Calculated properties

According to DFT (PBEsol), Cl₅Cs₂In (I4mm) has a static dielectric constant of 7.0.
At the DFT (PBEsol) level, ordered Na₀.₅Li₀.₅AlSe₂ (I4̄) shows a static dielectric constant of 7.8.
According to DFT (PBEsol), ordered HMg₀.₅Hg₀.₅OF (Pm) has a static dielectric constant of 9.3.
According to DFT (PBEsol), LaO₇Si₂Y (C2) has a static dielectric constant of 10.5.
At the DFT (r2SCAN) level, La₅Lu₃O₂₈Si₈ (P1) shows a static dielectric constant of 12.1.
According to DFT (r2SCAN), vacancy-ordered double perovskite Cl₆Rb₂Sn (Fm3̄m) has a static dielectric constant of 6.4.
At the DFT (PBEsol) level, Br₄Cs₂Mg (I4/mmm) shows a static dielectric constant of 7.7.
According to r²SCAN+D4, CaRb₂SSe₃Zn₂ (Cm) has a static dielectric constant of 9.4.
Measurements on CaO3Zr (perovskite, Pnma) find a static permittivity of 28 (ceramic). At the DFT (PBEsol) level, CaO₃Zr (R3c) shows a static dielectric constant of 22.5.
At the DFT (PBEsol) level, BaO₃Pd (P6₃mc) shows a static dielectric constant of 14.8.
According to DFT (PBEsol), AlGaInN₃ (Imm2) (remark: doubtful) has a static dielectric constant of 11.1.
According to DFT (PBEsol), Cd2HgC3N6 (C2/m) has a static dielectric constant of 14.5.